First-principles data

crystal	system	functional	remark	result
HN(CH3)2 adsorbed on Si-terminated TiSi(210) (axes b < c < a)	-	optB88-vdW//rev-vdW-DF2	the same calculation in rev-vdW-DF2 missed its lab check	adsorption energy, with more negative values meaning stronger binding -1.47 eV; ΔEf (vs. CH₄(g), NH₃(g), H₂(g)) 0.41 eV
oxygen vacancy (V_O) in amorphous gallium zinc oxide with Ga:Zn = 2:1	168-atom sample no. 1	HSE06 (relaxed in HSE06) + transition-state theory with r²SCAN prefactors	a learned potential made the glass; not checked against measurements	log₁₀(D / cm² s⁻¹) in charge state +2 at 100 °C -28.5; log₁₀(D / cm² s⁻¹) in charge state +2 at 200 °C -22.7; log₁₀(D / cm² s⁻¹) in charge state +2 at 300 °C -19.0; log₁₀(D / cm² s⁻¹) in charge state +2 at 400 °C -16.4
α-quartz GeO₂	diffusion of O-site F via O vacancies, path: the lowest for long-range travel, charge +1	r²SCAN	not checked against measurements	activation energy for migration 3.39 eV
3C-SiC	complex of B on the C site and O on the C site (BC–OC), in its lowest form at each charge	DD-r²SCAN	not checked against measurements	lowest principal value of the defect elastic dipole, q = +1, Fermi energy at the valence-band maximum (expansion positive) 2.9 eV; elastic dipole tensor, middle principal component, q = +1, EF at VBM, positive if the defect expands the lattice 3.8 eV; maximum eigenvalue of the elastic dipole tensor Pij for q = +1 and EF = E_VBM (positive = expansive) 9.5 eV
the gas-phase ion-pair formation e⁻ + SiHCl2I → SiHCl2⁺ + I⁻ + e⁻	-	ωB97M-V//ωB97X-D3(BJ)	not checked against measurements	0 K thermochemical threshold energy 7.88 eV
reaction MoO2(acac)2(g) + 7/4 CO(g) → Mo(s) + 7/4 CH3CHCHC(CH3)O(g) + 3 CO2(g)	acac: acetylacetonate	optB88-vdW//rev-vdW-DF2	this method missed its lab check, putting depositions too far uphill	electronic reaction energy ΔEr 0.66 eV; ΔrG at 200 °C, pi = 1 bar for every gas -0.81 eV; ΔrG at 300 °C, pi = 1 bar for every gas -1.11 eV; ΔrG at 400 °C, pi = 1 bar for every gas -1.41 eV
amorphous In-Ga-Zn oxide (In:Ga:Zn = 2:1:2)	Zn atom (with a share of the trapped electrons; neighbours O at 2.02, 2.07 and 2.08 Å; nearest metal Zn at 2.51 Å; 1.6 Å from the defect) at an O vacancy (charge 0; the missing O was bonded to 2 In and 2 Zn; nearest metals Zn at 1.6 Å, Zn at 1.7 Å, In at 1.9 Å, In at 2.6 Å and Ga at 3.4 Å)	LAK on r²SCAN geometries	such values missed their lab check; a learned potential made the glass	⁶⁷Zn quadrupolar coupling constant C_Q 19.7 MHz; ηQ 0.24
Ti(CH3CH(CH3)O)3N adsorbed on N/Ti-terminated TiN(100)	-	rev-vdW-DF2	-	longest C–O bond in the adsorbed species 1.43 angstrom; titanium–nitrogen bond length in the adsorbate 1.81 angstrom